Computed values

We ran strained cells' levels (r²SCAN, without spin-orbit coupling) on Cu3TlS2 (space group C2/m) and found that its deformation potential E_def of the valence band is 1.0 eV.
We ran strained cells' levels (r²SCAN, without spin-orbit coupling) on LiBiTe2 (space group R-3m) (temperature: 300, bands: hse06, carriers: holes, doping: 19) and found that its deformation potential E_def of the valence band is 1.6 eV.
We ran strained cells' levels (r²SCAN, without spin-orbit coupling) on CaTl4Te3 (space group I4/mcm) (temperature: 300, bands: hse06, carriers: holes, doping: 19) and found that its deformation potential E_def of the valence band is 3.3 eV.
When ordered SnTe0.2S0.8 (space group Cc) (temperature: 600, bands: hse06, carriers: holes, doping: 19) is calculated with strained cells' levels (r²SCAN, without spin-orbit coupling), the deformation potential E_def of the valence band is 1.9 eV.
When CdSb2O4 (space group P42/mbc) (temperature: 900, bands: hse06, carriers: holes, doping: 19) is calculated with strained cells' levels (r²SCAN, without spin-orbit coupling), the deformation potential E_def of the valence band is 0.8 eV.
When InGa4AlN6 (space group Pmm2) (temperature: 300, bands: hse06, carriers: holes, doping: 19) is calculated with strained cells' levels (r²SCAN, without spin-orbit coupling), the deformation potential E_def of the valence band is 2.9 eV.
When Ag2CaGeTe4 (space group I-42m) (temperature: 900, bands: hse06, carriers: holes, doping: 19) is calculated with strained cells' levels (r²SCAN, without spin-orbit coupling), the deformation potential E_def of the valence band is 1.4 eV.
When Au2AgGe2Si3P6 (space group I-42m) (temperature: 900, bands: hse06, carriers: holes, doping: 19) is calculated with strained cells' levels (r²SCAN, without spin-orbit coupling), the deformation potential E_def of the valence band is 2.8 eV.
We ran strained cells' levels (r²SCAN, without spin-orbit coupling) on CuLa3O6 (space group P2/m) and found that its deformation potential E_def of the valence band is 1.4 eV.
When AlInHgSe4 (space group I-4) is calculated with strained cells' levels (r²SCAN, without spin-orbit coupling), the deformation potential E_def of the valence band is 2.4 eV.
We ran strained cells' levels (r²SCAN, without spin-orbit coupling) on SnZnTe2 (space group R3m) (temperature: 600, bands: hse06, carriers: holes, doping: 19) and found that its deformation potential E_def of the valence band is 3.2 eV.
When Y3AgCuAuTe6 (space group Cm) is calculated with strained cells' levels (r²SCAN, without spin-orbit coupling), the deformation potential E_def of the valence band is 1.7 eV.
When YGeSbTe4 (space group Pnma) (temperature: 900, bands: hse06, carriers: holes, doping: 19) is calculated with strained cells' levels (r²SCAN, without spin-orbit coupling), the deformation potential E_def of the valence band is 3.5 eV.
We ran strained cells' levels (r²SCAN, without spin-orbit coupling) on ordered In0.875Ga0.125P (space group F-43m) and found that its deformation potential E_def of the valence band is 1.9 eV.
When MgCu2GeTe4 (space group I-42m) is calculated with strained cells' levels (r²SCAN, without spin-orbit coupling), the deformation potential E_def of the valence band is 1.6 eV.
When CdZnSb2 (space group P21/c) (temperature: 600, bands: hse06, carriers: holes, doping: 19) is calculated with strained cells' levels (r²SCAN, without spin-orbit coupling), the deformation potential E_def of the valence band is 1.9 eV.